Computed values

Q: What does DFT (r2SCAN) give for orthorhombic La4PdPt3 in Pmm2?
A: The electron occupation of the 5d subshell per platinum atom is 8.9 and the occupied Pt 5d band centre relative to E_F is -3.41 eV.

Task: estimate the DFT (r2SCAN) result for monoclinic Au8In2Si in Cm.
Answer: electron occupation of the 3p subshell per silicon atom 2.9 and occupied Si 3p band centre relative to E_F -4.63 eV

Q: What does DFT (r2SCAN) give for trigonal LaZrNi2P2 in P-3m1?
A: The electron occupation of the 5d subshell per lanthanum atom is 2.3, the occupied La 5d band centre relative to E_F is -2.60 eV, the electron occupation of the 4f subshell per lanthanum atom is 0.2, the occupied La 4f band centre relative to E_F is -2.13 eV, the electron occupation of the 4d subshell per zirconium atom is 3.1 and the occupied Zr 4d band centre relative to E_F is -2.85 eV.

Task: estimate the DFT (r2SCAN) result for GdRh3B in Pm-3m.
Answer: electron occupation of the 2p subshell per boron atom 2.4 and occupied B 2p band centre relative to E_F -4.28 eV

Q: What does r²SCAN+rVV10 give for trigonal Cs2KBi2Cl9 in P321?
A: The electron occupation of the 5p subshell per cesium atom is 6.0, the VBM-referenced center of mass of the occupied Cs 5p partial DOS is -6.70 eV, the electron occupation of the 3p subshell per potassium atom is 6.0, the VBM-referenced center of mass of the occupied K 3p partial DOS is -12.49 eV, the electron occupation of the 6s subshell per bismuth atom is 2.0 and the VBM-referenced center of mass of the occupied Bi 6s partial DOS is -9.01 eV.

Task: estimate the DFT (r2SCAN) result for ZnGeF6 in R-3.
Answer: electron occupation of the 2p subshell per fluorine atom 5.6 and VBM-referenced center of mass of the occupied F 2p partial DOS -2.11 eV

Q: What does r²SCAN+rVV10 give for triclinic C6H5IN2O2 in P-1?
A: The electron occupation of the 2p subshell per carbon atom is 2.7, the VBM-referenced center of mass of the occupied C 2p partial DOS is -5.26 eV, the electron occupation of the 1s subshell per hydrogen atom is 0.6, the VBM-referenced center of mass of the occupied H 1s partial DOS is -6.70 eV, the electron occupation of the 2p subshell per oxygen atom is 4.4 and the VBM-referenced center of mass of the occupied O 2p partial DOS is -4.24 eV.

Task: estimate the DFT (r2SCAN) result for monoclinic Ba3Al2Sn4 in C2/m.
Answer: electron occupation of the 5p subshell per barium atom 6.0, occupied Ba 5p band centre relative to E_F -14.18 eV, electron occupation of the 3p subshell per aluminum atom 2.2, occupied Al 3p band centre relative to E_F -3.51 eV, electron occupation of the 5s subshell per tin atom 1.5 and occupied Sn 5s band centre relative to E_F -7.35 eV

Q: What does DFT (r2SCAN) give for tetragonal TbNi2Sb2 in P4/nmm?
A: The electron occupation of the 5d subshell per terbium atom is 2.3, the occupied Tb 5d band centre relative to E_F is -2.78 eV, the electron occupation of the 3d subshell per nickel atom is 9.0, the occupied Ni 3d band centre relative to E_F is -2.09 eV, the electron occupation of the 5s subshell per antimony atom is 1.6 and the occupied Sb 5s band centre relative to E_F is -10.32 eV.

Task: estimate the r²SCAN+rVV10 result for trigonal TlInZrCl6 in P-31c.
Answer: electron occupation of the 4d subshell per zirconium atom 2.4, electron occupation of the 3p subshell per chlorine atom 5.4 and VBM-referenced center of mass of the occupied Cl 3p partial DOS -2.59 eV

Q: What does r²SCAN+U give for orthorhombic Ba2Sr6MnTi7O24 in Cmm2?
A: The electron occupation of the 2p subshell per oxygen atom is 5.1 and the VBM-referenced center of mass of the occupied O 2p partial DOS is -2.25 eV.

Task: estimate the DFT (r2SCAN) result for YIrSb in Pnma.
Answer: electron occupation of the 4d subshell per yttrium atom 2.1, occupied Y 4d band centre relative to E_F -2.66 eV, electron occupation of the 5d subshell per iridium atom 8.2, occupied Ir 5d band centre relative to E_F -2.66 eV, electron occupation of the 5s subshell per antimony atom 1.5 and occupied Sb 5s band centre relative to E_F -10.50 eV